With r2SCAN+rVV10, we obtain for the band of the antisymmetric N-C stretch of CH3 bonded to N (mixed with the rock of CH3 bonded to N; skeletal bend at HfH bonded to five C, N and O; one mode per cell) at the reacting site after the step O-Hf(C5H5)(NMe2)2* → O-HfH(C5H5)(NMe2)* + MeN=CH2 (earlier: HfCp(NMe2)3 binds at O-H and loses NMe2 as HNMe2) on OH-terminated α-cristobalite SiO2(101) with 4.9 single Si-OH groups per nm² (1.6 nm² cell) (remark: such values missed their lab check in r2SCAN+rVV10; the product may have lower forms) a harmonic frequency of 1181 cm-1. Calculations on a complex of a H interstitial defect and a Ca substitutional on Al in corundum (Al2O3) (charge +1, C1 symmetry, local vibrational mode: the 2nd highest of 3, a bend or wag of H across its bond to O) with RPBE at r2SCAN's lattice yield a harmonic vibrational frequency of 1371 cm-1.